First-principles data

Task: estimate the HSE06 result for Rb₂N₃I [P4/mbm].
Answer: formation enthalpy -0.6 eV/atom

Task: estimate the LDA result for AsSeBr [P2₁/m].
Answer: formation enthalpy -0.4 eV/atom

Task: estimate the PET-OMat-S (machine-learned potential) result for Nb₃Ni₂ [I4/mmm].
Answer: formation enthalpy -0.1 eV/atom

Task: estimate the SevenNet-l3i5 (machine-learned potential) result for TiMo₇ [P4/mmm].
Answer: formation enthalpy -0.1 eV/atom